Simulation summary

HfMnIr<sub>2</sub> [No. 47], neutral Hf-site vacancy, 32 atoms per supercell by r2SCAN -> DOS within ~0.4 eV of E<sub>F</sub> 0.453 states/eV per atom, total spin moment per cell 0.000 Bohr magnetons, largest local spin magnetic moment μ<sub>spin</sub> 3.983 Bohr magnetons